DFT results

formula, case, method, remark, result
dissociation of adsorbed CH3C(O)2CHC(CH3)O into adsorbed acetylacetonate and adsorbed O on Ir(211), acac: acetylacetonate, harmonic transition-state theory on optB88-vdW//rev-vdW-DF2, the same calculation in rev-vdW-DF2 missed its lab check on barriers, "log10 of the rate constant of the forward reaction in s⁻¹ at 200 °C 10.6; log10 of the rate constant of the forward reaction in s⁻¹ at 300 °C 11.1; log10 of the rate constant of the forward reaction in s⁻¹ at 400 °C 11.5; common logarithm of the rate constant of the back reaction in s⁻¹ per site, at 300 °C and unit coverages -0.8"
Fe(acac)3 on hydroxyl-terminated α-Al2O3(0001) with 15.3 nm⁻² bridging OH, "adsorbed as the whole molecule, 0.73 per square nanometre", r²SCAN+rVV10, not checked against measurements, "adsorption energy, defined as E(adsorbate/surface) − E(surface) − E(free adsorbate) -1.31 eV"
H interstitial in amorphous In-Ga-Zn-O (In:Ga:Zn = 1:3:6), mean of the values at the individual sites, HSE06 (relaxed in HSE06), a learned potential made the glass; not checked against measurements, lowest barrier for a single proton hop to another O in the +1 charge state 0.72 eV
amorphous HfO2 with 6.7 OH per 100 Å² of surface, "reaction [C5H7O2]* + Hf(OtBu)4 → OtBu* + [C5H7O2]Hf(OtBu)3* (Hf(OtBu)4 = tetrakis(tert-butoxo)hafnium) at a full inhibitor layer of acetylacetone (enol) (bound by Hacac + OH* → C5H7O2* + H2O; 3.3 per nm²), surface cell area 1.19 nm²", ωB97M-V//r²SCAN+rVV10, "not checked against measurements; a product has no bond to the surface, and might desorb; one patch of a glass that a learned potential made", E(adsorbed products) − E(separated reactants) -0.94 eV